With DFT (r2SCAN), we obtain for polar orthorhombic (Pca21) ZrO2 with Al on 6.25% of the cation sites, compensating vacancies on 1.56% of the O sites and uncompensated vacancies on 1.56% of the O sites (stress-free, one quasi-random Zr30Al2O62 cell, uniform polarization reversal with oxygen crossing the cation planes, through Pbcm) (remark: the same calculation in r2SCAN+rVV10 missed its lab check; real films switch at far lower fields) an intrinsic E_c from the steepest slope of the path (forward) of 15.2 MV/cm and an intrinsic coercive field for backward switching, from the steepest slope of the energy path of 13.1 MV/cm.

Calculations on Cu at the fcc Ir Σ7 (321)[-111] symmetric tilt GB (solute at the Ir site with the most free volume, 1 atom per 0.83 nm²) with DFT (r2SCAN) (remark: this method missed its lab check) yield an E_seg relative to a substitutional site in bulk Ir (negative if bound) of -0.12 eV.

Calculations on Nb_6 cluster adsorbed on Ru(0001) (non-reacted adsorption configuration) with DFT (PBEsol) (remark: the same calculation in r2SCAN+rVV10 missed its lab check; a larger cell may hold a lower, longer shape) yield an energy of the heaped or upright form less the flat-lying form of 1.45 eV.

With RPBE ΔSCF on r2SCAN+rVV10 geometries, we obtain for a C atom (in C9H9O3Ru; bonded to 2 H and C, and to Pt of the surface) of the adsorbed product of the step Ru(dmbd)(CO)3 → C9H9O3Ru* + H* (Ru(dmbd)(CO)3 dissociates at a C-H bond of one of the diene's methyls; dmbd = 2,3-dimethylbutadiene) on clean Pt(111) (at a coverage of 0.94/nm²) (remark: its lab check passed, but had no case like this; the program warned about the relaxation's electronic state; the product may have lower forms) a BE(C 1s) relative to the Fermi edge with single-line experimental calibration of 283.65 eV.

With DFT (r2SCAN), we obtain for an O atom (bonded to 3 Ga; 3.02 Å from the defect) at interstitial H (charge -1; as H on metal; nearest metals Ga at 1.6 Å, Ga at 2.1 Å, Ga at 2.8 Å, Ga at 2.8 Å and Ga at 3.5 Å) in non-crystalline Ga2O3 (remark: such values missed their lab check; a learned potential made the glass; usually not the lowest form at this charge) a ¹⁷O quadrupolar coupling constant C_Q of 5.68 MHz and an asymmetry η_Q of the quadrupole coupling tensor of 0.25.

Calculations on anatase TiO2 with 1 Lu for Ti and 1 interstitial H in 8 formula units (lowest arrangement found, stress-free, space group Cm, the ideal anatase cell's axes a ≤ b) with r2SCAN+rVV10 (remark: not checked against measurements) yield a length of lattice vector a of 3.783 Å, a b-axis lattice constant of 3.812 Å, a c-axis lattice constant of 9.890 Å, a formula unit volume V_fu of 35.65 Å3 and a maximum angular distortion of the unit cell from 90° of 0.3 °.

With ωB97M-V/SMD//B3LYP-D4, we obtain for the aqueous cleavage of the Si-O bond of Si(CH2NH2)(OH)2-OSiH3 (a cluster model of a low-k film or a silane's monolayer) by F⁻ (3 additional explicit water molecules, 1 M etchant, associative mechanism) (remark: this method missed its lab check) a gas-phase electronic energy component of the Gibbs free energy of activation at 25 °C of 16.7 kJ/mol, a ΔΔG‡_solv (continuum model, 25 °C) of 38.0 kJ/mol, a zero-point correction to the Gibbs free energy barrier at 25 °C of -9.9 kJ/mol, a thermal enthalpy correction to ΔG‡ (excluding ZPE) at 25 °C of 1.6 kJ/mol and a contribution of the entropy of activation to ΔG‡ at 25 °C (−TΔS‡) of -3.7 kJ/mol.

With HSE06 ΔSCF, we obtain for a Hf atom (bonded to 6 O at 1.99 to 2.30 Å and 1 Hf at 3.52 Å; 2.1 Å from the defect's centre; 4.0 Å into the orthorhombic Hf0.5Zr0.5O2 from the interface) at an O vacancy (charge -2; 5.7 Å into the orthorhombic Hf0.5Zr0.5O2 from the interface) in a stack of (100)-oriented orthorhombic Hf0.5Zr0.5O2 on amorphous SiO2 (remark: atoms' shifts narrowly missed their lab check; one small model of the interface; the alloy is an ordered stand-in; the frozen core made Hf's shifts 21% too large in test molecules) a core-level Hf 4f binding-energy shift (relative to the mean line inside the orthorhombic Hf0.5Zr0.5O2 without the defect) of -1.58 eV.

With HSE06 on r2SCAN geometries, we obtain for an In atom (bonded to 5 O; to 6 O without the defect; 3.45 Å from the defect) at an O vacancy holding one H (charge +1; as H on metal; the missing O was bonded to 1 In, 1 Ga and 1 Zn; nearest metals Zn at 1.8 Å, Ga at 2.0 Å, In at 2.7 Å, Zn at 3.3 Å and Zn at 3.4 Å) in a-InGaZnO (In:Ga:Zn = 5:1:6) (remark: such values missed their lab check, which had only other elements; a learned potential made the glass) a C_Q (e²qQ/h) of ¹¹⁵In of -222 MHz.

With PBEsol ΔSCF on r2SCAN geometries, we obtain for Ti on Hf's site next to interstitial O in monoclinic HfO2 in P21/c (charge -2, on the O site with 3 Hf at 2.04 to 2.14 Å, atom: Hf with 8 O at 2.05 to 2.37 Å, 1.9 Å from the defect) (remark: such values missed their lab check, which had only other elements; the frozen core may make Hf's shifts 10 to 20% too large) an E_B(Hf 4f) − E_B(Hf 4f, perfect crystal) of -0.57 eV.

With rev-vdW-DF2//r2SCAN+rVV10, we obtain for bare buckled-dimer Ge(100), p(2×2) cell, following oxygen adsorption to 12.5 × 10¹⁴ cm⁻² (1.28 nm² slab cell) (remark: a rebuilt layer, which a real surface needn't reach; r2SCAN+rVV10 missed its lab check on level shifts) a ΔE_vac vs. the unmodified surface (referenced to the potential deep in the slab) of 0.16 eV.

With DFT (PBEsol), we obtain for anatase-type TiO2 with Ti-site co-doping by 4 Ga and 4 Ta per 8 formula units (lowest-energy configuration found, relaxed to zero stress, space group P2/c) (remark: not checked against measurements) a computed band-gap energy of 3.47 eV.

With r2SCAN+rVV10, we obtain for RuO4 adsorbed on a full inhibitor layer of butylphosphonic acid (bound by BuPO3H2 → PC4H10O3* + ½ H2; 5.4 per nm²), less one molecule per cell, on clean Cu(111) (in-plane cell area 1.48 nm²) (remark: not checked against measurements; it binds more strongly between the inhibitors; the adsorbed precursor is ionized, so this holds only at about one per cell; the reference layer relaxed to a lower form) an adsorption energy of the intact molecule, negative when bound of -0.88 eV.

Calculations on an isolated pair of neutral Li and Nb atoms (lowest electronic state found, spin-unrestricted) with scalar-relativistic CCSD(T) (remark: less sure, as one determinant describes the pair poorly; unlike r2SCAN's) yield a net number of unpaired electrons at 2.2 Å of 4.

Calculations on the reaction HfCp(NMe2)3 → C11H22HfN3* + H* (by C-H scission; HfCp(NMe2)3 = (cyclopentadienyl)tris(dimethylamido)hafnium) at a full inhibitor layer of 2,2,6,6-tetramethyl-3,5-heptanedione (enol) (bound by Hthd → C11H19O2* + ½ H2; 1.3 per nm²), less one molecule per cell, on bare W(110) (1.48 nm² cell) with r2SCAN+rVV10 (remark: not checked against measurements) yield a TS energy relative to separated reactants of -2.35 eV, a transition-state energy relative to the adsorbed state of 0.47 eV, a ΔE_TS, inhibited minus uninhibited surface, each at its best site of 0.86 eV and a reaction energy before product desorption, relative to the separated reactants of -3.70 eV.

Calculations on the transition state for diffusion of F into the Al-terminated γ-TiAl(110) surface (indices of the four-atom cell, 1.5 F atoms/nm², between its most stable site on the surface and that up to 2.15 Å deep) with rev-vdW-DF2 yield a F vib. freq. (fixed host, lower of 2 modes ⊥ to path) of 248 cm⁻¹ and a higher of the two F vibrational frequencies perpendicular to the path (host atoms fixed) of 488 cm⁻¹.

With ωB97M-V//r2SCAN+rVV10, we obtain for SiMe2Cl2 adsorbed on amorphous Al2O3 with 7.2 OH per nm² (adsorbed as the whole molecule, 0.90 per square nanometre) (remark: not checked against measurements; one small patch, and a learned potential made the glass; the surface is metastable, as it has a lower form; at best metastable, as a reacted form is lower in r2SCAN+rVV10) an E_ad (negative values indicate attraction to the surface) of -0.75 eV.

With DFT (r2SCAN), we obtain for interstitial H near the interface of amorphous HfO2 on amorphous InGa3Zn2O8 (4.9 Å into the amorphous InGa3Zn2O8 from interface 1, bonded to 1 O at charge +1, bonded to 1 Ga + 1 Zn at charge -1, Fermi level at the VBM of amorphous InGa3Zn2O8, against H2 molecules) (remark: one site in one model; not checked against measurements) an E_form(q = -1) of 3.05 eV.

Calculations on V_N near the SiO2/Si3N4 interface (d = 6.2 Å from interface 2 into a-Si3N4, local coordination 3 × Si) with hybrid DFT (HSE06) (remark: one site in one model) yield a total spin moment in charge state 0 of 1 μB, a shortest Si···Si separation across the vacancy, charge state 0 of 2.85 Å and a largest atomic Hirshfeld spin population, on Si, charge state 0 of 0.58 μB.

Calculations on an isolated Na⁰–Sb⁰ atom pair (lowest-lying state found, measured from the free-atom dissociation limit) with scalar-relativistic MP2 (remark: not checked against measurements) yield an interatomic potential at 1.8 Å of 5.205 eV, an interatomic potential at 2 Å of 2.454 eV, an interatomic potential at 2.2 Å of 0.657 eV, an interatomic potential at 2.4 Å of -0.317 eV and an interatomic potential at 2.6 Å of -0.789 eV.

With hybrid DFT (HSE06), we obtain for a N-for-O substitution in bixbyite indium oxide in No. 206 (charge +3, spin 1, about C1 symmetry, nucleus: O with 1 N at 1.26 Å and 1 In at 2.37 Å, 1.26 Å from the atom with the most spin) a ¹⁷O HFC principal value A_ii (lowest in magnitude) of 26.9 MHz, an intermediate-magnitude principal value of the ¹⁷O hyperfine tensor of -47.1 MHz, a largest-magnitude principal value of the ¹⁷O hyperfine tensor of -59.9 MHz and a core-polarisation term of the isotropic ¹⁷O HFCC of 43.5 MHz.

Calculations on interstitial Zr in monoclinic zirconia in No. 14 (charge -1, spin 1/2, about C1 symmetry, nucleus: O with 4 Zr at 2.14 to 2.26 Å, 2.15 Å from the atom with the most spin) with hybrid DFT (HSE06) yield an a_iso(¹⁷O) of -5.55 MHz, an axial component of the ¹⁷O hyperfine tensor, (A∥ − A_iso)/2 of -2.35 MHz, an atomic spin population (Voronoi partitioning) of 0.017 electrons, a s-orbital spin population in the atom's PAW sphere of 0.001 electrons and a p-orbital spin population in the atom's PAW sphere of 0.006 electrons.

Calculations on the unimolecular decomposition of the isolated, weakly bound CHClBr2⁻ complex to CClBr2⁻ and atomic H with ωB97M-V//ωB97X-D3(BJ) (remark: not checked against measurements) yield a 0 K dissociation energy of 3.02 eV.

With r2SCAN-D4//ωB97X-D3(BJ), we obtain for the reaction WF5(OH)(g) → WF5(g) + OH(g) (remark: not checked against measurements) a BDE at 0 K of 4.39 eV.